DFT results

GGA-PBE predicts that lead zirconate titanate 50/50 (P4mm, tetragonal) has a hole effective mass mh* harmonically averaged over directions of 0.571 m0. r²SCAN gives cubic KCdF3 (Pm-3m) (remark: doubtful) a hole effective mass mh* harmonically averaged over directions of 1.008 m0.